Simulation summary

r²SCAN+rVV10 with HSE06 band edges run on cubic Rb2PbCl6(110)/orthorhombic Sb2Se3(100) heterointerface finished: valence band offset (film relative to the substrate) = -1.95 eV, conduction band offset (film relative to the substrate) = -1.02 eV